First-principles data

W(CO)6 on the bare platinum (111) surface, molecularly adsorbed at 0.94 per nm² | rev-vdW-DF2 (remark: at best metastable, as a reacted form is lower in r2SCAN+rVV10) | shortest C-Pt bond length between adsorbate and surface 1.97 angstrom